1. Sc6Ni2PdZn3 (Cmmm, no. 65): r²SCAN density of states within about 0.4 eV of the Fermi level 0.637 states/eV per atom, highest zone-centre vibration of the computed cell 255.4 cm⁻¹, energy of mixing from Sc2NiZn and Sc2PdZn in the P4/mmm structure 6.620 meV/atom
2. Zr6NiIn2 (P-62m, no. 189): HSE12 density of states within about 0.4 eV of the Fermi level 0.745 states/eV per atom
3. Hf2ZrGa3Al6 (Fmmm), +1.6% biaxial strain in the (001) plane, other dimensions held: r2SCAN+SOC density of states within about 0.4 eV of the Fermi level 0.288 states/eV per atom, energy relative to the unstrained cell 8.009 meV/atom, mean in-plane stress, positive in tension 4.481 GPa
4. YGa2 (P6_3/mmc, no. 194), on the lattice of CaGa2: HSE density of states within about 0.4 eV of the Fermi level 0.372 states/eV per atom, highest zone-centre vibration of the computed cell 212.0 cm⁻¹
5. NbPt2Ni (C2/m, no. 12): DFT-LDA density of states within about 0.4 eV of the Fermi level 1.174 states/eV per atom, largest spin moment on one atom 0.000 μB
6. Ni2CuSn (P4/mmm, no. 123): GGA-PBEsol density of states within about 0.4 eV of the Fermi level 0.517 states/eV per atom
7. Ti2CN (P-3m1, no. 164): GGA-PBEsol density of states within about 0.4 eV of the Fermi level 0.280 states/eV per atom
8. TaCu2 (Fmmm): DFT-LDA density of states within about 0.4 eV of the Fermi level 0.691 states/eV per atom, highest zone-centre vibration of the computed cell 250.7 cm⁻¹
9. InAl3B2As6 (P3m1, no. 156), on the lattice of InAl3B2P6: N12 density of states within about 0.4 eV of the Fermi level 0.084 states/eV per atom
10. B2 NiMn (Pm-3m, no. 221): mBEEF density of states within about 0.4 eV of the Fermi level 0.462 states/eV per atom, spin polarisation near the Fermi level -31.24 %, largest spin moment on one atom 3.878 μB
11. TaCo2Al3 (P4/mmm, no. 123): GGA-PBEsol density of states within about 0.4 eV of the Fermi level 0.506 states/eV per atom, highest zone-centre vibration of the computed cell 394.5 cm⁻¹
12. W2ReS5Te (Cm, no. 8): r2SCAN+D3(BJ) density of states within about 0.4 eV of the Fermi level 0.310 states/eV per atom, highest zone-centre vibration of the computed cell 411.4 cm⁻¹
13. CoCuCrS4 (P222, no. 16): r2SCAN+rVV10 (remark: doubtful) density of states within about 0.4 eV of the Fermi level 0.344 states/eV per atom, spin polarisation near the Fermi level -93.14 %, highest zone-centre vibration of the computed cell 475.1 cm⁻¹, largest spin moment on one atom 1.938 μB, energy of mixing from Cu2CrS4 and Co2CrS4 in the P-42m structure -18.30 meV/atom
14. Co2RuSi2 (Fmmm): mBEEF density of states within about 0.4 eV of the Fermi level 1.001 states/eV per atom
15. Nb2Cr3Mo (R-3m, no. 166): r2SCAN+rVV10 density of states within about 0.4 eV of the Fermi level 1.048 states/eV per atom, energy of mixing from NbCr2 and NbMo2 in the Fd-3m structure 25.64 meV/atom
16. BaSrCu2Cr2As4 (C222): r²SCAN density of states within about 0.4 eV of the Fermi level 0.379 states/eV per atom, spin polarisation near the Fermi level 93.83 %, highest zone-centre vibration of the computed cell 256.1 cm⁻¹, largest spin moment on one atom 3.206 μB, energy of mixing from BaCuCrAs2 and SrCuCrAs2 in the I-4m2 structure 5.245 meV/atom